DFT results

[r2SCAN+D3(BJ)] BaGa3 (P63/mmc), (10-11) surface, 7.3 Å film: DOS within ~0.2 eV of EF = 0.502 states/eV per atom
[HSEsol] MnP-type RhSb, (001) slab, 9.5 Å thin film: DOS within ~0.2 eV of EF = 0.290 states/eV per atom
[GGA-PBEsol] ZnRu4Ti3 (R-3m), (11-20) slab, 4.3 Å thin film: DOS within ~0.2 eV of EF = 1.143 states/eV per atom
[r2SCAN+SOC] CuRu2Ti3 (P4/mmm), (110) slab, 8.6 Å thin film: DOS within ~0.2 eV of EF = 0.825 states/eV per atom
[vdW-DF2] Mg2Si (Pnma), (010) surface, 6.3 Å film: DOS within ~0.2 eV of EF = 0.413 states/eV per atom
[r2SCAN+SOC] RhCa2 (I4/mcm), (101) slab, 11.5 Å thin film: DOS within ~0.2 eV of EF = 0.590 states/eV per atom
[r²SCAN] TiCuGe (Pnma), (010) slab, 3.8 Å thin film: DOS within ~0.2 eV of EF = 0.903 states/eV per atom
[DFT-LDA] 2H-VSe2 (P63/mmc) (remark: doubtful: the smearing may have much effect on the result): DOS within ~0.2 eV of EF = 0.793 states/eV per atom, electron spin polarization in an energy window around EF = -25.45 %, largest local spin magnetic moment μ_spin = 0.551 μ_B, magnetocrystalline anisotropy energy E_MCA (positive favors an easy axis) = -0.090 meV/atom, magnetocrystalline anisotropy energy density (positive for an easy axis) = -0.688 MJ/m³, orbital part of the moment on the most strongly magnetic element = 0.000 μ_B
[MS-PBEl] Ga2AuMgBa (Imm2): DOS within ~0.2 eV of EF = 0.479 states/eV per atom
[r2SCAN+rVV10] Ni4TiP2 (P42/mnm), (001) slab, 7.0 Å thin film: DOS within ~0.2 eV of EF = 0.808 states/eV per atom
[r²SCAN] Sn2AgSe3 (Immm), (010) slab, 8.6 Å thin film: DOS within ~0.2 eV of EF = 0.392 states/eV per atom
[HSE] Ir2RuY4 (R-3m): DOS within ~0.2 eV of EF = 0.405 states/eV per atom
[GGA-PBEsol] TiNbVIr (F-43m), (110) surface, 13.1 Å film: DOS within ~0.2 eV of EF = 0.858 states/eV per atom
[r²SCAN] Ni3Te2Se4 (C2/m), (110) surface, 10.8 Å film: DOS within ~0.2 eV of EF = 0.646 states/eV per atom
[GGA-PBEsol] NiPd3Fe4 (C2/m): DOS within ~0.2 eV of EF = 0.851 states/eV per atom, electron spin polarization in an energy window around EF = -64.08 %, modulus of rigidity (Hill average) = 62.32 GPa, Young's modulus (Voigt–Reuss–Hill average) = 169.2 GPa, largest local spin magnetic moment μ_spin = 2.923 μ_B, Poisson's ratio (Voigt–Reuss–Hill average) = 0.357
[HSE] Ta8Ni (I4/mmm): DOS within ~0.2 eV of EF = 0.632 states/eV per atom